Formula  Case  Method  Remark  Wave number (harmonic) [cm^-1]
AlN(10-10) passivated with one NH2 group on every outermost Al and one H atom on every outermost N  band of the wag of NH2 bonded to Al and Hf (mixed with the twist of NH2 bonded to Al and Hf; one mode per cell) at the reacting site after the step N-H* + Hf(NMe2)4 → N-Hf(NMe2)3* + HNMe2, supercell cross-section 0.9 nm²  PBEsol  the product may have lower forms  801